Computed values

crystal; space group; functional; calculated band gap [eV]
Cs2BaCdAs2; P-4m2, No. 115; hybrid DFT (HSE06); 0.74